Computed values

We ran r²SCAN ΔSCF on r²SCAN+rVV10 geometries on a surface Ir atom (bonded to 9 Ir, and to N of the adsorbate; 1.1 Å below the adsorbate-free surface's top heavy atom) beside intact adsorbed N2 on (2×2)-O_fcc/Ir(111) at θ_O = 0.25 (coverage 0.98 per nm²) and found that its core-level Ir 4f7/2 binding energy (from the Fermi level, calibrated to one measured line) is 60.78 eV, its core-level Ir 4f7/2 binding-energy shift (relative to the substrate's own line) is -0.03 eV, its initial-state part of the Ir 4f7/2 shift (relative to the substrate's own line) is -0.19 eV and its final-state (screening) part of the Ir 4f7/2 shift (relative to the substrate's own line) is 0.16 eV.